## AgLuTe2 (P3m1)
DFT-r2SCAN results
formation enthalpy: -0.98 eV atom⁻¹

## RbAgCrO₄ (P3̄m1)
r²SCAN+rVV10 results
formation enthalpy: -1.62 eV atom⁻¹

## LuNiOsH6 (R3m)
DFT-r2SCAN results
formation enthalpy: -0.30 eV atom⁻¹

## ScHfOsIr (F-43m)
DFT-r2SCAN results
formation enthalpy: -0.91 eV atom⁻¹

## NdPt₂Ge₂ (I4/mmm)
r²SCAN+rVV10 results
formation enthalpy: -0.91 eV atom⁻¹

## Sb₄Br₃ (P1̄)
r²SCAN+D4 results
formation enthalpy: -0.34 eV atom⁻¹

## BaIr (P63/mmc)
DFT-PBEsol results
formation enthalpy: -0.15 eV atom⁻¹

## ordered Hg₀.₅Zn₀.₅Cl₂ (I4̄)
r²SCAN+D4 results
formation enthalpy: -1.09 eV atom⁻¹

## In₃Sn₄P₃S₄ (R3m)
r²SCAN+rVV10 results
formation enthalpy: -0.38 eV atom⁻¹

## Sc4N3S (P63/mmc)
DFT-r2SCAN results
formation enthalpy: -2.15 eV atom⁻¹

## K₂CuBAs₂ (Cmcm)
DFT-r2SCAN results
formation enthalpy: -0.23 eV atom⁻¹

## bromine chloride (Cmcm)
r²SCAN+rVV10 results
formation enthalpy: -0.13 eV atom⁻¹